First-principles data

crystal	symmetry	method	remark	result
K3O12U4	Im-3m	r²SCAN	the magnetic order is undecided	magnetization M 0.00 μ_B/atom
Sr2Cu2CoO2S2	I4/mmm	HSE06	-	theoretical smallest direct gap 2.60 eV; volumetric mass density 5.36 g/cm3; formation energy ΔE_cp relative to the most competing phases 29 meV per atom
Co8Pt	I4/mmm	r²SCAN	-	volumetric mass density 10.74 g/cm3; formation energy ΔE_cp relative to the most competing phases 35 meV per atom; E_coh per atom 4.85 eV/atom; electronic DOS g(E_F) 0.71 per eV per atom
La4Si3	I-43d	r²SCAN	-	magnetization M 0.00 μ_B/atom